{"formula": "reaction (CH₃)₂NNH₂* → N(CH₃)₂* + NH₂* on Ru(0001) precovered with 1.9 (Cp) per nm²", "case": "surface cell area 1.59 nm²", "xc": "optB88-vdW//rev-vdW-DF2", "remark": "the same calculation in rev-vdW-DF2 missed its lab check on clean surfaces' barriers; the clean surface's cell may differ in width", "TS energy shift, covered minus clean surface, gas-referenced [eV]": 0.52}